the reaction RhO(MeCp)* → RhO* + (MeCp)* on Rh(111) by r2SCAN+rVV10//rev-vdW-DF2 (remark: the same calculation in rev-vdW-DF2 missed its lab check; close to its periodic image, so may depend on the cell's size; DFT didn't follow the whole path; the slab's lower magnetic state isn't used) => activation energy (Ea) relative to the adsorbed reactant state 0.64 eV